We ran GGA-PBEsol on Cu3CoPt2Ti2 (Pm) and found that its enthalpy of mixing ΔH_mix from the P21/m end members TiPtCu2 and TiPtCo2 is 2.506 meV atom⁻¹.